formula & method & position of the strongest infrared absorption band [cm^-1] & integrated molar absorption coefficient of the strongest IR band [km/mol] & total infrared intensity [km/mol] & ω_LO,max [cm^-1] \\
\hline
zircon-type AsHoO₄ & r²SCAN & 794 & 1627 & 3872 & 940 \\